Simulation summary

Crystal  Method  Mean distance from La to its 8 nearest neighbours [Å]
monoclinic lanthanum niobate  PBEsol  2.482